Computed values

[DFT (PBE)] trigonal MoN₂Ru [P3m1, No. 156], pressure: 15 GPa: density of states within about 0.2 eV of the Fermi energy = 0.652 states/eV per atom
[DFT (PBE)] orthorhombic Ge₃Pd₃TaTi₂ [Amm2, No. 38], (100)-plane biaxial strain: +3%: density of states within about 0.2 eV of the Fermi energy = 0.583 states/eV per atom, ΔE vs. the undeformed cell = 15.58 meV per atom, half-trace of the in-plane stress tensor (compression negative) = 4.451 GPa